Computed values

When Ce5Nb2O12 [C2/m] is calculated with DFT-PBEsol, the energy to lift an f electron into the empty bands, in the Hubbard-I limit is 3.0 eV.